DFT results

## ScZr2TaO8 (space group I-4)
DFT-PBEsol results
remark: doubtful: it includes the strain energy of another functional's geometry
enthalpy of formation: -3.38 eV/atom

## AlIn4As3Sb2 (space group Cm)
DFT-PBEsol results
enthalpy of formation: -0.16 eV/atom

## KNiFeAs2 (space group I-4m2)
MACE-MPA-0 (machine-learned potential) results
enthalpy of formation: -0.35 eV/atom

## WSTe (space group P-3m1), 2D sheet, layer count 1
PW91 results
remark: doubtful: it includes the strain energy of another functional's geometry
enthalpy of formation: -0.40 eV/atom

## K2NaSbS4 (space group I-42m)
DFT-r2SCAN results
enthalpy of formation: -1.05 eV/atom

## Zn2CdHg3Te6 (space group Cm)
MACE-MPA-0 (machine-learned potential) results
enthalpy of formation: -0.33 eV/atom

## YBiGa2O6 (space group R3)
DFT-PBEsol results
remark: doubtful: it includes the strain energy of another functional's geometry
enthalpy of formation: -2.28 eV/atom

## GeSc2S4 (space group I-4m2)
PET-OMAD-S (machine-learned potential) results
enthalpy of formation: -1.42 eV/atom